Ag_Hf in hafnium (Hf) (space group P63/mmc, No. 194) was studied in r2SCAN meta-GGA, where its magnetic moment of Ag equals 0 μB, its relaxation volume equals -5.5 Å³ and its shortest Ag-Hf distance equals 3.11 Å.